crystal  theory  remark  result
Au diffusion in bulk fcc Cu  r2SCAN  this method missed its lab check  activation energy for diffusion (including any defect formation energy) 1.80 eV
in-plane F diffusion in the Σ5 (310)/[001] symmetric tilt GB of BCC Mo  r2SCAN  this method missed its lab check  Q ∥ [001] (incl. any defect formation) 0.74 eV; Q ∥ [1-30] (incl. any defect formation) 0.83 eV; activation energy in the easiest direction minus the bulk value 0.17 eV; Q$_{gb}$,min − Q$_{bulk}$ + E$_{seg}$ -2.20 eV